First-principles data

compound & space group & system & functional & remark & transverse speed of sound in a polycrystal [km/s] & elastic Debye temperature [K] \\
\hline
HfCo$_2$Ga & Pm-3m & - & PET-OMat-S (machine-learned potential) & - & 2.438 & 337.7 \\
Li$_2$ZnBr$_2$I$_2$ & P1 & - & PBEsol & - & 1.239 & 132.6 \\
Tl$_2$MnFCl$_3$ & Immm & - & PBEsol & not the ground state & 1.157 & 135.0 \\
ordered Cd$_{0.75}$Zn$_{0.25}$Te$_{0.5}$Se$_{0.5}$ & Cm & 50% unlike-species pairs, P1 ordering & Stillinger-Weber (force field) & - & 2.099 & 226.1 \\